Calculated properties

PBE0-D3(BJ)//ωB97X-D3(BJ) run on gas-phase dissociative electron attachment e⁻ + BMe(OH)2 → BMe(OH) + OH⁻ (remark: not checked against measurements) finished: thermodynamic energy threshold E_thr at 0 K = 4.55 eV
r2SCAN-D4//ωB97X-D3(BJ) run on gas-phase dissociative ionization e⁻ + GaMe(PH3) → GaMe⁺ + PH3 + 2 e⁻ (remark: not checked against measurements) finished: thermodynamic energy threshold E_thr at 0 K = 7.87 eV